Within hybrid DFT (HSE06), B2 IrAl (-2.25% axial strain in the [001] direction) is found to have an electronic DOS in a window of about ±0.2 eV centered on the Fermi energy of 0.155 states/eV per atom, a Fermi-surface average of vF of 4.367 10⁵ m/s, an energy relative to the unstrained structure of 8.373 meV atom⁻¹ and a uniaxial normal stress (compression negative) of -8.894 GPa.
Ti3Pd5 (P4/mmm, no. 123) (under biaxial strain of +3% in the (001) plane) was studied in N12, where its electronic DOS in a window of about ±0.2 eV centered on the Fermi energy equals 0.717 states/eV per atom, its energy relative to the unstrained structure equals 19.55 meV atom⁻¹ and its average in-plane stress (σxx + σyy)/2 (tensile > 0) equals 7.099 GPa.